TaNbWSi₆ [Fmm2], (100) surface, 4.6 Å thick film by HSE03 (remark: doubtful: it includes the strain energy of another functional's geometry) => surface energy 2.21 J/m2
MgIn₂Ga [I-4m2], (110) surface, 8.8 Å thick film by r2SCAN+D4 (remark: doubtful: it includes the strain energy of another functional's geometry) => surface energy 0.67 J/m2
Y₄SeS₂ [R-3m], (10-11) surface, 10.0 Å thick film by DFT-HSE06 (remark: doubtful: it includes the strain energy of another functional's geometry) => surface energy 1.04 J/m2
AuTe₂Cl [Cm], (010) surface, 6.0 Å thick film by DFT-PBEsol => surface energy 0.42 J/m2
magnesium carbodiimide [Pnma], (010) surface, 6.5 Å thick film by r2SCAN+rVV10 => surface energy 0.91 J/m2
LaAuCu₂ [R3m], (11-20) surface, 8.6 Å thick film by DFT-r2SCAN => surface energy 1.12 J/m2
La₃AuGa₂ [P4/mmm], (110) surface, 5.3 Å thick film by rMS-RPBEl (remark: doubtful: it includes the strain energy of another functional's geometry) => surface energy 0.73 J/m2
Ta3Ge2 [P4/mbm], (100) surface, 10.2 Å film by DFT-r2SCAN => surface energy 2.14 J/m2
Ba₂SrMg [P4mm], (110) surface, 9.0 Å thick film by DFT (LDA) (remark: doubtful: it includes the strain energy of another functional's geometry) => surface energy 0.57 J/m2
Ca₃Sn [P6₃/m], (10-11) surface, 12.4 Å thick film by HSEsol (remark: doubtful: it includes the strain energy of another functional's geometry) => surface energy 0.83 J/m2
Fe₇Pt₆ [R-3m], (10-11) surface, 12.2 Å thick film by PET-OMat-S (machine-learned potential) => surface energy 1.96 J/m2
K₂CdSnS₄ [I-4], (100) surface, 18.1 Å thick film by DFT-PBEsol => surface energy 0.24 J/m2
Fe₃Ir [Pmmn], (100) surface, 4.0 Å thick film by PBEsol+SOC => surface energy 2.85 J/m2
Ca₄AgCuN₂ [Amm2], (010) surface, 7.0 Å thick film by DFT-r2SCAN => surface energy 1.08 J/m2
CsScMnBr6 [P312], (11-20) surface, 3.4 Å film by DFT-r2SCAN => surface energy 0.13 J/m2
Nb₃B₄ [Immm], (100) surface, 6.3 Å thick film by r2SCAN+SOC (remark: doubtful: it includes the strain energy of another functional's geometry) => surface energy 3.33 J/m2